When MgAgCu (P4/nmm) is calculated with r2SCAN, the formation enthalpy is -0.07 eV/atom.

When Ba$_{4}$H$_{4}$At$_{3}$I (I4mm) is calculated with r2SCAN, the formation enthalpy is -1.47 eV/atom.

When Sc$_{2}$WC$_{2}$ (C2/c) is calculated with r2SCAN+SOC, the formation enthalpy is -0.62 eV/atom.

We ran r2SCAN on SnGe$_{5}$S$_{2}$Te$_{4}$ (Cm) and found that its formation enthalpy is -0.10 eV/atom.

We ran HSE06 on YPtGe$_{3}$ (I4mm) (remark: doubtful: it includes the strain energy of another functional's geometry) and found that its formation enthalpy is -0.66 eV/atom.

We ran r2SCAN+D4 on chalcopyrite AgGaS$_{2}$ (I$\bar{4}$2d) and found that its formation enthalpy is -0.69 eV/atom. Measurements on it find a formation enthalpy of -302.8 kJ/mol (298 K, EMF).

When IrSb$_{2}$ (Fm$\bar{3}$m) is calculated with WC, the formation enthalpy is -0.16 eV/atom.

When BaSr$_{2}$Cu$_{3}$O$_{6}$ (C2/m) is calculated with HSE06, the formation enthalpy is -1.61 eV/atom.

When Cu$_{2}$Ga$_{2}$SeTe$_{3}$ (C2) is calculated with MS-B86bl, the formation enthalpy is -0.29 eV/atom.

We ran r2SCAN+rVV10 on Sn3Ge2S10 (P-3m1) and found that its formation enthalpy is -0.48 eV/atom.

We ran r2SCAN on Ba3TaNbO8 (R3m) and found that its formation enthalpy is -3.20 eV/atom.

When Al$_{7}$P$_{2}$As$_{3}$Sb$_{2}$ (R3m) is calculated with PET-MAD-S 1.6 (machine-learned potential), the formation enthalpy is -0.50 eV/atom.

We ran rVV10 on In$_{2}$BiSbSe$_{4}$Te$_{2}$ (Cm) and found that its formation enthalpy is -0.34 eV/atom.

When CaMgAu$_{2}$Si (I$\bar{4}$m2) is calculated with HSE06 (remark: doubtful: it includes the strain energy of another functional's geometry), the formation enthalpy is -0.48 eV/atom.

When Ti$_{3}$Ta$_{2}$NbV$_{3}$Ru$_{3}$ (Cmm2) is calculated with PBEsol, the formation enthalpy is -0.32 eV/atom.

When BaBi$_{2}$S$_{2}$O$_{4}$ (C2) is calculated with PBEsol+D3(BJ), the formation enthalpy is -1.10 eV/atom.

We ran optB88-vdW on Sr$_{4}$SnTe$_{5}$ (I4/mmm) (remark: doubtful: it includes the strain energy of another functional's geometry) and found that its formation enthalpy is -1.53 eV/atom.

When MgCdZn$_{2}$S$_{3}$Se (Cm) is calculated with HSE06, the formation enthalpy is -1.03 eV/atom.

When ordered Hf$_{0.25}$Zr$_{0.75}$N (Pmmm) is calculated with LDA (remark: doubtful: it includes the strain energy of another functional's geometry), the formation enthalpy is -2.19 eV/atom.

We ran rSCAN on CuZr$_{2}$Sb$_{3}$ (P$\bar{4}$m2) (remark: doubtful: it includes the strain energy of another functional's geometry) and found that its formation enthalpy is -0.53 eV/atom.

We ran SevenNet-l3i5 (machine-learned potential) on Au$_{4}$Cu$_{3}$ (I4/mmm) and found that its formation enthalpy is -0.01 eV/atom.

When Cd$_{3}$In$_{2}$GaP$_{3}$Se$_{3}$ (Cm) is calculated with LDA (remark: doubtful: it includes the strain energy of another functional's geometry), the formation enthalpy is -0.37 eV/atom.

When RbC2O2 (C2/m) is calculated with r2SCAN (remark: doubtful: it relaxed to a cell whose proportions differ from the given one's by over 8%), the formation enthalpy is -1.15 eV/atom.

When Rb2GeAs2 (Ibam) is calculated with SCAN+rVV10 (remark: doubtful: it includes the strain energy of another functional's geometry), the formation enthalpy is -0.49 eV/atom.